DFT results

## KAlMo2O8 (space group P-3m1), at 1.5 gigapascals
DFT-PBEsol results
lowest optical phonon at the zone centre (negative if imaginary): -35.35 cm⁻¹
mean electronic relative permittivity: 3.190
long-wavelength refractive index (mean over directions): 1.786
birefringence (extraordinary less ordinary index): -0.045

## GaSBr (space group Pmmn)
rVV10 results
lowest optical phonon at the zone centre (negative if imaginary): -108.8 cm⁻¹

## NiAg (space group R-3m)
EAM (force field) results
lowest optical phonon at the zone centre (negative if imaginary): 94.11 cm⁻¹

## Ca2H3NO6 (space group P-62m)
MACE-MPA-0 (machine-learned potential) results
lowest optical phonon at the zone centre (negative if imaginary): 39.60 cm⁻¹

## CdHfMoO6 (space group P312)
PET-MAD-S 1.6 (machine-learned potential) results
lowest optical phonon at the zone centre (negative if imaginary): -39.64 cm⁻¹

## VS2, sheet, +2% biaxial strain in its plane
DFT-r2SCAN results
lowest optical phonon at the zone centre (negative if imaginary): 195.7 cm⁻¹

## MgZnGe2O6 (space group R3)
MACE-MPA-0 (machine-learned potential) results
lowest optical phonon at the zone centre (negative if imaginary): 120.9 cm⁻¹

## InS, free-standing 2D crystal
DFT-PBE results
lowest optical phonon at the zone centre (negative if imaginary): 42.58 cm⁻¹

## ScAl3O6 (space group P-3m1)
MACE-MPA-0 (machine-learned potential) results
lowest optical phonon at the zone centre (negative if imaginary): 138.7 cm⁻¹

## MgZrCSe (space group P3m1)
PET-OMAD-S+D3(BJ) (machine-learned potential) results
lowest optical phonon at the zone centre (negative if imaginary): 83.40 cm⁻¹

## hcp Ag (space group P63/mmc)
PET-OMat-S (machine-learned potential) results
lowest optical phonon at the zone centre (negative if imaginary): 65.90 cm⁻¹

## ordered InP0.25Sb0.75 (space group Cm)
PET-MAD-S 1.6 (machine-learned potential) results
lowest optical phonon at the zone centre (negative if imaginary): 38.15 cm⁻¹